Calculated properties

r²SCAN+rVV10 run on Hf4InTe8 (R-3m, #166) finished: worst-axis resistivity scaling figure of merit ρ_0 × λ = 387 ×10⁻¹⁶ Ω m²
r2SCAN run on BCaNiRh2 (P4/mmm, #123) finished: worst-axis resistivity scaling figure of merit ρ_0 × λ = 18.5 ×10⁻¹⁶ Ω m², spin polarization P of the electric current = -17 %
r2SCAN run on Hf2MgZr2 (Cmcm, #63) finished: worst-axis resistivity scaling figure of merit ρ_0 × λ = 39.6 ×10⁻¹⁶ Ω m², spin polarization P of the electric current = 8 %
r2SCAN run on Sc7Mg (I4mm) finished: worst-axis resistivity scaling figure of merit ρ_0 × λ = 38.4 ×10⁻¹⁶ Ω m²
r2SCAN run on AlBiMg6 (Amm2, #38) finished: worst-axis resistivity scaling figure of merit ρ_0 × λ = 16.3 ×10⁻¹⁶ Ω m²
r2SCAN run on CoYZn2 (Cmcm, #63) finished: worst-axis resistivity scaling figure of merit ρ_0 × λ = 33.0 ×10⁻¹⁶ Ω m²
r2SCAN run on Cu11Si4Y3 (P6_3/mmc, #194) finished: worst-axis resistivity scaling figure of merit ρ_0 × λ = 41.2 ×10⁻¹⁶ Ω m²
r2SCAN run on Ca2RhCuSn4 (Amm2) finished: worst-axis resistivity scaling figure of merit ρ_0 × λ = 21.1 ×10⁻¹⁶ Ω m²
r2SCAN run on N2SZr3 (P6_3/mmc, #194) finished: worst-axis resistivity scaling figure of merit ρ_0 × λ = 24.6 ×10⁻¹⁶ Ω m²
r2SCAN run on Au2Ga3Sc3 (Cmcm, #63) finished: worst-axis resistivity scaling figure of merit ρ_0 × λ = 31.4 ×10⁻¹⁶ Ω m²
r2SCAN run on Ni6PtRh (P4/mmm, #123) finished: worst-axis resistivity scaling figure of merit ρ_0 × λ = 7.05 ×10⁻¹⁶ Ω m², spin polarization P of the electric current = 35 %
r2SCAN run on Y3Au3Zn8 (C2/m) finished: worst-axis resistivity scaling figure of merit ρ_0 × λ = 31.3 ×10⁻¹⁶ Ω m²